With r²SCAN, we obtain for the recoil ejection of GeCl from the surface of Si0.5Ge0.5(100)-(2×1), with one H on each dimer atom, then modified (H replaced by Cl: 6.5 per nm²) (kick along the outward normal to the group GeCl as a whole, which has 2 Ge-Ge and 1 Ge-Si bonds to the surface and whose Ge lies 2.05 Å below the highest atom, 1.22 nm² cell at 0 K) (remark: Bader's method divides the host's own bonds unreliably) a Bader charge of the kicked Ge (before the kick) of 0.40 e, a mean Bader charge of the Ge bonded to it (before the kick) of -0.20 e and a mean Bader charge of the Si bonded to it (before the kick) of 0.89 e.